First-principles data

Si-doped rutile GeO2 (P42/mnm) with 2.08% of the Ge sites substituted (7.5×10²⁰ cm⁻³), periodic array of neutral dopants, at the undoped r2SCAN lattice, site symmetry mmm
functional: DFT (r2SCAN)
remark: not checked against measurements
average distance from Si to its nearest neighbors: 1.810 angstrom
smallest first-neighbour distance around silicon: 1.792 angstrom
longest bond length around Si: 1.845 angstrom
Si offset from the regular lattice position: 0.00 angstrom
average nearest-neighbor distance of the replaced atom in the undoped crystal: 1.888 angstrom